Simulation summary

When tetragonal Ta₂FeCu in P4/mmm (lattice parameters set to Hf₂FeCu values) is calculated with PBEsol, the elastic stiffness constant C13 is 129.4 GPa, the elastic stiffness constant C33 is 154.1 GPa, the elastic stiffness constant C44 is 34.23 GPa, the largest on-site spin moment is 1.294 μB, the Poisson's ratio (Voigt–Reuss–Hill average) is 0.396 and the polycrystalline longitudinal sound velocity is 3.787 km s⁻¹.
We ran PBEsol on monoclinic Pd₈Zn₂Pb in C2/m and found that its V/N is 15.0 Å³/atom.
When tetragonal PuIn₃ in P4/mmm (ε_biax = +2.4% in the (001) plane) is calculated with PBEsol (remark: not the ground state), the out-of-plane strain normal to (001) is -2.252 %.
When Mg2HgZnSeTe3 in P1 is calculated with PET-OMat-S (machine-learned potential), the bulk modulus is 38 GPa.
We ran PBEsol on InAl4NSb4 in R3m and found that its formation energy is 0.04 eV/atom.
When orthorhombic Rb₃ReO₄ in Imm2 (+2.4% [001] uniaxial strain) is calculated with r2SCAN, the lowest photon energy hν with α ≥ 10 μm⁻¹ is 3.225 eV, the reflectivity R(λ = 589 nm) is 12.98 %, the refractive index at 589 nm is 2.126, the extinction coefficient at 589 nm is 0.032, the refractive index at 193 nm is 1.289 and the extinction coefficient at 193 nm is 0.652.
We ran SCAN on rhombohedral TlInF₆ in R3̄ (lattice parameters set to TlGaF₆ values) and found that its conduction-band effective mass is 0.50 m_0.
We ran WC on rhombohedral Ta₂CoAl₃ in R3̄m and found that its computed band gap Eg is 0.00 eV.
We ran PBEsol on cubic NbIrCu₄ in F4̄3m and found that its V/N is 12.5 Å³/atom.
When PbSrPBr in R3m is calculated with SCAN, the computed minimum vertical band gap is 1.679 eV.
We ran r2SCAN+rVV10 on cubic Zr₄Ni₅Au₃Sn₄ in P4̄3m (remark: doubtful) and found that its near-Fermi-level density of states (DOS, window half-width ≈ 0.4 eV) is 0.349 states/eV per atom.
When tetragonal Y₅NiSe₄ in I4/m is calculated with HSE06, the V/N is 23.6 Å³/atom.
When triclinic C₈H₅ClN₄ in P1̄ (ε_biax = +0.5% in the (001) plane) is calculated with rVV10, the reciprocal of the direction-averaged inverse hole effective mass is 2.096 m_0, the strain energy per atom is 0.071 meV atom⁻¹ and the mean in-plane stress σ∥ (positive = tensile) is 0.190 GPa.
We ran r2SCAN on trigonal ScGaWO₆ in P3̄1c (remark: doubtful) and found that its conduction-band effective mass is 1.00 m_0.
When hexagonal ordered Hf₀.₅Zr₀.₅Sb₀.₅P₀.₅ in P6̄m2 is calculated with r2SCAN, the ρ is 8.382 g/cc, the mean nearest-neighbor separation is 2.676 angstrom, the a-axis length is 3.826 angstrom, the c-axis length is 13.21 angstrom and the mean Sb-site bond distance (CN = 6) is 2.944 angstrom.
When unstrained SnO2 (P42/mnm) is measured, the electron mass is 0.3 m_e (density-of-states). When alpha-PbO2-type SnO2 in Pbcn (-4.5% biaxial strain in the (100) plane, other dimensions held) is calculated with optB88-vdW, the conduction-band effective mass is 0.21 m_0.
We ran HSE06 on monoclinic Ba₄PtP in P2/m (remark: doubtful: it includes the strain energy of another functional's geometry) and found that its formation energy is -0.81 eV/atom.
We ran r2SCAN on tetragonal Ti₂Ag₂CoCuAl₂ in P4̄m2 (lattice parameters set to Ti₂Rh₂CoCuAl₂ values) and found that its computed band gap Eg is 0.00 eV.
When orthorhombic TaW₃S₄Se₄ in Imm2 is calculated with rVV10, the near-Fermi-level density of states (DOS, window half-width ≈ 0.4 eV) is 0.308 states/eV per atom, the shear modulus (VRH average) is 32.62 GPa, the Hill Young's modulus EH is 81.43 GPa and the Poisson's ratio (Voigt–Reuss–Hill average) is 0.248.
We ran TM on monoclinic VAu in P2₁/m and found that its V/N is 15.3 Å³/atom.
When Cd3PbSeTe3 in P3m1 is calculated with PET-OMat-S (machine-learned potential), the formation energy is -0.42 eV/atom.
We ran PBEsol on tetragonal EuNiGe₃ in I4mm (remark: doubtful: the average over energy may be far from the value at the Fermi level itself, and can even change the other way) and found that its near-Fermi-level density of states (DOS, window half-width ≈ 0.2 eV) is 0.664 states/eV per atom and its spin polarization ratio near the Fermi energy is 50.42 %.
We ran r2SCAN on Al4NP2Sb in Amm2 (+3% shear strain between [010] and [001]) and found that its mean nearest-neighbor separation is 2.175 angstrom, its shortest N nearest-neighbour distance is 1.958 angstrom and its longest N–neighbour distance in the first coordination sphere is 2.175 angstrom.
When orthorhombic MnFePtNi in Pmmm (ε_biax = +1.5% in the (001) plane) is calculated with PBEsol, the a-axis length is 3.694 angstrom, the b is 3.716 angstrom, the c-axis length is 3.623 angstrom, the ρ is 12.17 g/cc, the mean nearest-neighbor separation is 2.587 angstrom and the shortest Pt nearest-neighbour distance is 2.587 angstrom.